{"compound": "Cl substituting for Al at the Σ5 (310)[001] symmetric tilt grain boundary in L12 Al3Sc", "system": "0.95 solute atoms per nm²", "method": "RPBE", "remark": "not checked against measurements", "E_seg at the most stable site vs. the same site type in bulk Al3Sc (negative if bound) [eV]": -1.76}